Computed values

With PBEsol, we obtain for Mg_{V} in orthorhombic vanadium selenide (VSe) (No. 63) (site fraction 1/16) an energy of substitution of -0.8 eV.

With HSE06, we obtain for Ag_{In} in orthorhombic intermetallic PdAu₄In₂ (No. 65) (site fraction 1/8) an energy of substitution of 0.7 eV.

Calculations on As_{Ge} (site 2 of 4) in rhombohedral tin germanide (Sn₃Ge₄) (No. 166) (site fraction 1/24) with N12 (remark: doubtful: it includes the strain energy of another functional's geometry) yield an energy of substitution of 0.1 eV.

With HSE06, we obtain for Cu substituting for Pt in La3IrPt (C2/m) (1 in 6) an energy of substitution of 2.5 eV.

With HSE06, we obtain for P_{Se} (site 5 of 6) in trigonal ordered Mg₀.₅Cd₀.₅Se (No. 156) (site fraction 1/24) (remark: doubtful: it includes the strain energy of another functional's geometry) an energy of substitution of 3.2 eV.

Calculations on O_{N} (site 2 of 2) in rhombohedral Hf₈CN₄ (No. 166) (site fraction 1/8) with PBEsol yield an energy of substitution of -0.8 eV.

With PBEsol, we obtain for Hf_{Zr} in tetragonal intermetallic Zr₂Pd₉Ga (No. 123) (site fraction 1/4) an energy of substitution of -0.1 eV.

Calculations on Lu substituting for La in LaTi2Rh2 (I4/mmm) (1 in 5) with BEEF-vdW (remark: doubtful: it includes the strain energy of another functional's geometry) yield an energy of substitution of 0.2 eV.

With r2SCAN, we obtain for Se_{Te} in monoclinic NbTeBr₃ (No. 13) (site fraction 1/8) (remark: doubtful: it includes the strain energy of another functional's geometry) an energy of substitution of -0.4 eV.

With r2SCAN, we obtain for F_{C} in hexagonal titanium tantalum carbide (Ti₃TaC₂) (No. 194) (site fraction 1/16) an energy of substitution of -2.3 eV.

Calculations on Ga_{Zn} in trigonal intermetallic CaMgZn₂Al₂ (No. 164) (site fraction 1/12) with PET-OMAD-S (machine-learned potential) yield an energy of substitution of -0.2 eV.

With r2SCAN+SOC, we obtain for Bi_{Se} (next to 3 Zr) in trigonal ZrPtSe₂Te₂ (No. 156) (site fraction 1/8) (remark: doubtful: it includes the strain energy of another functional's geometry) an energy of substitution of 2.3 eV.

With PBEsol+D3(BJ), we obtain for As substituting for P (site 3 of 3) in Al4NP3 (R3m) (1 in 12) (remark: doubtful: it includes the strain energy of another functional's geometry) an energy of substitution of 0.5 eV.

Calculations on Mn_{Ni} in cubic intermetallic ZrNiCuZn (No. 216) (site fraction 1/8) with r2SCAN+rVV10 yield an energy of substitution of 1.0 eV.

With rVV10, we obtain for Te_{Sn} (3-fold site) in monoclinic tin oxide (Sn₃O₄) (No. 14) (site fraction 1/12) an energy of substitution of 2.9 eV.

Calculations on Bi_{Si} in monoclinic La₄SiAs₂Se (No. 10) (site fraction 1/4) with r2SCAN+SOC (remark: doubtful: it includes the strain energy of another functional's geometry) yield an energy of substitution of -1.2 eV.

With WC, we obtain for Sn_{Ge} in orthorhombic GeSi₅ (No. 38) (site fraction 1/12) (remark: doubtful: it includes the strain energy of another functional's geometry) an energy of substitution of 0.4 eV.

Calculations on Te_{S} in monoclinic Mg₃SSe₂ (No. 9) (site fraction 1/6) with r2SCAN yield an energy of substitution of 1.4 eV.

With HSE06, we obtain for Y_{La} in tetragonal intermetallic Ba₃Mg₄La (No. 123) (site fraction 1/4) an energy of substitution of 0.2 eV.

Calculations on Co_{Cu} in tetragonal intermetallic MoCuAl₄ (No. 123) (site fraction 1/4) with PBEsol yield an energy of substitution of -0.2 eV.

Calculations on Ga_{Pt} in tetragonal intermetallic Pt₂Ni₃ (No. 139) (site fraction 1/10) with LDA (remark: doubtful: it includes the strain energy of another functional's geometry) yield an energy of substitution of -1.4 eV.

With PBEsol, we obtain for Cl_{S} in monoclinic Y₄PSe₂S (No. 10) (site fraction 1/4) an energy of substitution of 1.6 eV.

With r2SCAN+D3(BJ), we obtain for Ge substituting for Sb (next to 6 Se) in Sb2Se2Te (R3m) (1 in 14) an energy of substitution of 0.5 eV.

With PBEsol, we obtain for Fe_{Pt} (site 7 of 7) in monoclinic platinum nickel silicide (Pt₇NiSi₈) (No. 6) (site fraction 1/14) an energy of substitution of 0.2 eV.